Task: estimate the PBEsol+D3(BJ) result for a Bi substitutional on Ge (Bi_Ge) in ordered ZnGeP0.5As1.5 [C2] (1 out of 8).
Answer: theoretical gap between the highest occupied and lowest unoccupied levels 0.000 eV

Q: What does HSE give for Rb2PdF2Cl2 [Cmmm]?
A: The theoretical gap between the highest occupied and lowest unoccupied levels is 3.342 eV.

Q: What does HSE give for a Ge substitutional on Al (Ge_Al) (site 3 of 4) in GaAl2N2P [P1] (1 out of 8)?
A: The theoretical gap between the highest occupied and lowest unoccupied levels is 0.000 eV.

Q: What does PBEsol+U give for an Ag substitutional on Cd (Ag_Cd) in CdInGaO4 [Cm] (1 out of 4)?
A: The theoretical gap between the highest occupied and lowest unoccupied levels is 0.000 eV.

Task: estimate the HSE result for Si substituting for Ga in AgCd2GaSe4 [Pm] (1 in 4).
Answer: theoretical gap between the highest occupied and lowest unoccupied levels 0.000 eV

Q: What does DD-r2SCANH give for a Cu substitutional on Ca (Cu_Ca) (site 2 of 2) in two-layer pseudowollastonite (CaSiO3) [C2/c] (1 out of 6)?
A: The theoretical gap between the highest occupied and lowest unoccupied levels is 7.338 eV, the M_tot per cell is 1 Bohr magnetons and the maximum spin magnetic moment on a single atom is 0.857 Bohr magnetons.

Q: What does TM give for Ga7P3As3Sb [Cm]?
A: The theoretical gap between the highest occupied and lowest unoccupied levels is 0.054 eV.

Task: estimate the HSE result for a La substitutional on vanadium (La_V) in scheelite-type YVO4 [I4_1/a] (1 out of 4).
Answer: theoretical gap between the highest occupied and lowest unoccupied levels 2.409 eV, M_tot per cell 2 Bohr magnetons and maximum spin magnetic moment on a single atom 0.727 Bohr magnetons

Q: What does HSE06+D3(BJ) give for a S substitutional on Cl (S_Cl) (3-fold site) in NaAgCl6 [P-1] (1 out of 24)?
A: The theoretical gap between the highest occupied and lowest unoccupied levels is 1.687 eV, the M_tot per cell is 1 Bohr magnetons and the maximum spin magnetic moment on a single atom is 0.634 Bohr magnetons.

Q: What does LDA give for a neutral Ga vacancy (site 2 of 4) in Ga2Al2AsSb3 [Pm] (32-atom cell)?
A: The theoretical gap between the highest occupied and lowest unoccupied levels is 0.000 eV.

Task: estimate the SG4 result for Hg3SSe2 [Cc].
Answer: theoretical gap between the highest occupied and lowest unoccupied levels 0.000 eV

Task: estimate the LDA result for a Rh substitutional on Cu (Rh_Cu) (site 2 of 2) in kesterite-type Cu2ZnGeTe4 (1 out of 8).
Answer: theoretical gap between the highest occupied and lowest unoccupied levels 0.000 eV